{"formula": "Al2LaPd4", "sg": "I4/mmm", "xc": "MACE-MPA-0 (machine-learned potential)", "volume per atom [Å3/atom]": 17.7}